Simulation summary

Task: estimate the DFT-PBEsol result for Gd2VAsO8 (space group I-4m2, tetragonal) (1:1 superlattice).
Answer: theoretical density 5.824 g/cm^3, mean distance to the closest neighbouring atom 1.808 angstrom, lattice constant a 7.163 angstrom, unit cell dimension c 6.316 angstrom, average distance d_avg from V to the 4 nearest atoms 1.708 angstrom and average distance d_avg from As to the 4 nearest atoms 1.699 angstrom

Q: What does DFT-r2SCAN give for TiPtSi2 (space group Cmcm, orthorhombic)?
A: The theoretical density is 8.077 g/cm^3, the mean distance to the closest neighbouring atom is 2.425 angstrom, the lattice constant a is 3.580 angstrom, the b-axis length is 18.07 angstrom, the unit cell dimension c is 3.803 angstrom and the average distance d_avg from Ti to the 10 nearest atoms is 2.850 angstrom.

Task: estimate the DFT-r2SCAN result for Ba2MoWO8 (space group I-4, tetragonal) (1:1 superlattice).
Answer: theoretical density 5.620 g/cm^3, mean distance to the closest neighbouring atom 1.945 angstrom, lattice constant a 5.637 angstrom, unit cell dimension c 12.69 angstrom, average distance d_avg from W to the 4 nearest atoms 1.793 angstrom and average distance d_avg from Mo to the 4 nearest atoms 1.776 angstrom

Q: What does DFT-r2SCAN give for ZrNi2SiGe (space group P4/mmm) (2 + 2 superlattice)?
A: The theoretical density is 7.284 g/cm^3, the mean distance to the closest neighbouring atom is 2.396 angstrom, the lattice constant a is 3.791 angstrom, the unit cell dimension c is 9.814 angstrom, the average distance d_avg from Si to the 5 nearest atoms is 2.262 angstrom and the average distance d_avg from Ge to the 5 nearest atoms is 2.336 angstrom.

Q: What does DFT-r2SCAN give for Lu6Al2CO (space group P4/mmm, tetragonal) (2:2 superlattice)?
A: The theoretical density is 9.295 g/cm^3, the mean distance to the closest neighbouring atom is 2.507 angstrom, the lattice constant a is 4.667 angstrom, the unit cell dimension c is 18.57 angstrom, the average distance d_avg from O to the 6 nearest atoms is 2.322 angstrom and the average distance d_avg from C to the 6 nearest atoms is 2.337 angstrom.

Task: estimate the DFT-r2SCAN result for SrMgNiPdSi2 (space group P2/c, monoclinic) (2:2 superlattice).
Answer: theoretical density 4.999 g/cm^3, mean distance to the closest neighbouring atom 2.576 angstrom, lattice constant a 7.272 angstrom, b-axis length 8.383 angstrom, unit cell dimension c 7.264 angstrom and cell angle beta (conventional cell) 90.08 deg

Q: What does DFT-PBEsol give for EuCaMgPAs (space group Cmc21, orthorhombic)?
A: The theoretical density is 4.417 g/cm^3, the mean distance to the closest neighbouring atom is 2.705 angstrom, the lattice constant a is 4.231 angstrom, the b-axis length is 15.97 angstrom, the unit cell dimension c is 7.172 angstrom and the average distance d_avg from Eu to the 9 nearest atoms is 3.242 angstrom.

Task: estimate the DFT-r2SCAN result for Cd2TaN3 (space group Cmc21).
Answer: theoretical density 7.991 g/cm^3, mean distance to the closest neighbouring atom 2.036 angstrom, lattice constant a 10.55 angstrom, b-axis length 6.172 angstrom, unit cell dimension c 5.718 angstrom and average distance d_avg from Cd to the 4 nearest atoms 2.279 angstrom